We ran RPBE on ZrNi₂Si₂ (space group I4/mmm, #139) (remark: not checked against measurements) and found that its Fermi surface area (both spin channels included) is 30.8 Å⁻², its Fermi velocity averaged over the Fermi surface is 5.17 ×10⁵ m/s and its N(EF) is 0.567 states/(eV atom). When TiCl₄ adsorption on the bare tetragonal-phase SrTiO₃(001) slab, SrO termination (coverage 0.83 per nm², intact) is calculated with r2SCAN+rVV10 (remark: the real surface's reconstruction is left out; a bond of the surface opens), the net Bader charge of the adsorbate is -0.60 e and the ΔE_vac on adsorption is 2.11 eV. We ran RPBE//r2SCAN+rVV10 on the etch step (*O)3Si(CF3) + HF(g) + H2O(g) → (*O)2SiF(CF3) + *OH + H2O(g) (HF breaking the Si-O back bond, with H2O as the proton's relay) on α-cristobalite SiO₂(101) slab terminated by 4.9 single Si–OH groups per nm² of surface (1.63 nm² cell) (remark: not checked against measurements) and found that its energy of co-adsorption of both molecules prior to reaction (exothermic negative) is -0.79 eV, its E_rxn (non-interacting products minus non-interacting reactants) is 1.50 eV and its overall reaction energy at the best site identified (reactants and products both separated) is -0.11 eV. We ran DFT (PBEsol) on substitutional phosphorus on the boron site (P_B) in c-BAs (charge +1, 1 unpaired electron) (remark: rough, as its electronic state depends on the k-points) and found that its on-site spring constant k_min of phosphorus in the most compliant direction is 13.9 eV/Å², its on-site force constant of P along the intermediate principal axis is 13.9 eV/Å² and its P self-force constant along the stiffest principal axis is 15.3 eV/Å². When the gas-phase ion-pair formation e⁻ + AlMeI2 → AlMeI⁺ + I⁻ + e⁻ is calculated with ωB97M-V//ωB97X-D3(BJ) (remark: not checked against measurements), the reaction threshold energy from thermochemistry at 0 K is 7.21 eV. When the gas-phase reaction CH3C(CH2)OH → CH3C(CH2)O + H is calculated with r2SCAN-D4//PBE0-D3(BJ), the heat of reaction, ΔH, at 298 K is 331.2 kJ/mol. When a fluorine–vacancy defect pair (F_O–V_O) in sapphire (Al₂O₃) (in its lowest form at each charge) is calculated with DFT (r2SCAN) (remark: not checked against measurements), the V_rel (q = -1, EF = VBM) is 8.6 Å^3, the trace of the relaxation volume tensor for q = -1, EF at the CBM is 0.6 Å^3, the biaxial strain coefficient of the formation energy ((001) plane, tensile strain positive) in charge state -1, Fermi energy at the valence-band maximum is -170 meV/%, the strain derivative of the defect formation energy for uniaxial stress along [100] (tensile strain positive), charge state -1, EF at the VBM, minimum over defect orientations is -117 meV/% and the max ∂E_form/∂ε for [100] uniaxial stress, tension positive, maximum taken over orientations, charge state q = -1, εF = VBM is -3 meV/%. When thermal IrSi ALD on Si-terminated IrSi(011) (cell axes b < a < c) with Ir(acac)(CO)₂ as the first precursor and SiH₂Cl₂ as the second (doses: 10 Pa for 2 s then 100 Pa for 10 s, with 5 s purges, acac: acetylacetonate) is calculated with a mean-field microkinetic model on optB88-vdW//rev-vdW-DF2 (worse than guessing on published processes) (remark: this model missed its lab check; growth from the precursor alone may be false; the precursor already loosens a ligand as it lands; the model has no sink for the precursor's carbon, so any that stays limits growth; some by-products' volatility is assumed; saturation is unsure, as dense layers rebuild the surface; self-limited growth; the amount may depend on the film's assumed reach; the cycles swing, perhaps falsely, and their mean is taken), the net Ir deposition per ALD cycle at 400 °C is 13 atoms/nm² and the net Si deposition per ALD cycle at 400 °C is 8.8 atoms/nm². When a Ga atom (bonded to 4 O at 1.82 to 1.86 Å) (the highest in coupling of 3 such) in amorphous In-Ga-Zn-O (In:Ga:Zn = 1:3:2) (defect-free, quenched sample 7) is calculated with DFT (r2SCAN) (remark: such values missed their lab check; a learned potential made the glass), the NQCC C_Q for Ga-71 is 11.2 MHz and the EFG tensor asymmetry is 0.51. When a surface Ni atom (bonded to 4 Si, and to C and Al of the adsorbate; 0.3 Å above the adsorbate-free surface's top heavy atom) beside intact adsorbed AlMe2Cl on bare NiSi(010), in the setting Pnma, whose b is the shortest axis (coverage 0.89 per nm²) is calculated with r2SCAN on r2SCAN+rVV10 geometries (remark: the thin slab distorts; the surface is metastable, as it has a lower form; at best metastable, as a reacted form is lower), the initial-state Bader charge of Ni (no core hole) is -0.41 e and the atoms-in-molecules (AIM) charge on Ni with the core vacancy present and its charge counted is -0.02 e. We ran r2SCAN+rVV10//rev-vdW-DF2 on SiCl3F adsorbed on Si-terminated tetragonal MoSi2(112) (remark: the same calculation in rev-vdW-DF2 missed its lab check on binding energies) and found that its harmonic Gibbs free energy of adsorption at 10 Pa and 200 °C is 0.81 eV, its harmonic Gibbs free energy of adsorption at 10 Pa and 300 °C is 1.04 eV and its harmonic Gibbs free energy of adsorption at 10 Pa and 400 °C is 1.28 eV. We ran DFT (r2SCAN) on a silicon–vacancy defect pair (Si_Ge–V_Ge) in tetragonal GeO₂ (charge -4, C1 but nearly Cs symmetry, local vibrational mode: the only one, mostly of atoms other than the defect's Si) (remark: its lab check passed, but had no case like this) and found that its ν_harm is 976 1/cm, its harmonic LVM frequency ω with ³⁰Si instead of ²⁸Si as the defect Si atom is 973 1/cm and its harmonic vibrational frequency with ¹⁸O substituted for ¹⁶O at an O site 1.66 Å from the defect Si atom is 941 1/cm. When N trapped at a vacancy of Ru in Ru2Al3 (space group I4/mmm) is calculated with RPBE on rescaled r2SCAN geometries (remark: not checked against measurements), the log₁₀ cv for 50% N trapping at 100 °C (cv in vacancies per host atom) is -15.7, the log₁₀ cv for 50% N trapping at 400 °C (cv in vacancies per host atom) is -8.9 and the log₁₀ cv for 50% N trapping at 800 °C (cv in vacancies per host atom) is -5.8. When an N atom (bonded to 4 Ti at 1.94 to 2.32 Å and 1 La at 2.34 Å; bonded to the added La; in the electrode's outer plane) at La on Ti's site (0.5 Å outside the electrode's outer plane) in a stack of metal-insulator-metal stack of monoclinic (010) HfO₂ with (001) TiN electrodes and an additional oxygen dose of 3.7 × 10¹⁴ atoms/cm² is calculated with PBEsol ΔSCF on r2SCAN geometries (remark: atoms' shifts narrowly missed their lab check; one small model of the interface), the binding energy of the nitrogen 1s core level from the Fermi energy, calibrated using one experimental line is 396.33 eV, the N 1s core-level shift relative to the mean binding energy inside the defect-free electrode is -1.05 eV, the initial-state part of ΔEB(N 1s) w.r.t. the mean EB of interior electrode sites with the defect absent is -1.04 eV and the final-state (FS) part of the nitrogen 1s photoemission shift from the average line inside the electrode before the defect is introduced is -0.01 eV. When a boron–chromium defect pair (B_Si–Crᵢ) in diamond cubic Si (space group Fd-3m, #227) (charge 0, spin 5/2, about C3v symmetry, nucleus: Si with 1 B at 2.16 Å, 3 Si at 2.37 to 2.46 Å and 1 Cr at 2.59 Å, 2.59 Å from the atom with the most spin, mean of 3 alike) is calculated with hybrid DFT (HSE06), the N↑ − N↓ in the atom's Voronoi cell is 0.062 electrons, the s-orbital spin population in the atom's PAW sphere is -0.003 electrons, the p-projected spin magnetization within the atom's PAW sphere is 0.008 electrons and the integrated d spin density inside the atomic PAW sphere is 0.006 electrons. We ran transition-state theory on rev-vdW-DF2//r2SCAN+rVV10 on trichloro(cyclopentadienyl)hafnium adsorbed on a full inhibitor layer of acetylacetone (enol) (bound by Hacac → C5H7O2* + ½ H2; 2.5 per nm²), less one molecule per cell, on bare Ru(0001) (1.57 nm² cell) (remark: not checked against measurements; with estimated vibrations) and found that its activation energy for molecular desorption from the Arrhenius equation at 250 °C is 1.03 eV, its log10 of the first-order rate constant for molecular desorption in s⁻¹ at 150 °C is 6.8, its log10 of the first-order rate constant for molecular desorption in s⁻¹ at 250 °C is 9.2 and its log10 of the first-order rate constant for molecular desorption in s⁻¹ at 350 °C is 10.8.